isolated neutral He–Pt diatomic system, lowest-energy state found, classical scattering from the repulsive branch, as a function of c.m. collision energy / scalar-relativistic CCSD(T) (remark: not checked against measurements) / momentum-transport cross section for collisions at 100 eV 1.66 Å² / momentum-transport cross section for collisions at 300 eV 0.905 Å² / momentum-transport cross section for collisions at 1000 eV 0.400 Å² / momentum-transport cross section for collisions at 3000 eV 0.161 Å²
Cl atom transfer from adsorbed SiClI<sub>2</sub> to the Si-terminated NiSi<sub>2</sub>(111) surface, leaving SiI<sub>2</sub>* / harmonic transition-state theory on r²SCAN+rVV10//rev-vdW-DF2 (remark: the same calculation in rev-vdW-DF2 missed its lab check on barriers; a reactant or product has no intact minimum) / log10 of the forward rate coefficient in s⁻¹ at 200 °C 3.8 / log10 of the forward rate coefficient in s⁻¹ at 300 °C 5.4 / log10 of the forward rate coefficient in s⁻¹ at 400 °C 6.5
gas-phase dissociation SeH(SiMe3)⁻ (in loosely held pieces) → SeH⁻ + SiMe3 / ωB97M-V//ωB97X-D3(BJ) (remark: not checked against measurements; the ion is at best metastable) / 0 K dissociation energy 0.89 eV
amorphous phase of InGaZnO<sub>4</sub> (270 K/ps quench), In atom (bonded to 4 O; to 5 O without the defect; 3.31 Å from the defect) at interstitial H (charge -1; as H on metal; nearest metals Ga at 1.7 Å, In at 2.0 Å, In at 2.7 Å, Ga at 3.1 Å and Ga at 3.1 Å) / HSE06 on r²SCAN geometries (remark: such values missed their lab check, which had only other elements; a learned potential made the glass; usually not the lowest form at this charge) / ¹¹⁵In quadrupolar coupling constant C_Q 311 MHz